First-principles data

Compound & Space group & Case & Method & Average distance between the defect C atom and 3 neighboring W atoms [Å] \\
\hline
2H-WS2 & P63/mmc & C on S's site, 2H polytype, at the measured lattice, charge 0, C3v symmetry & PBEsol & 2.021 \\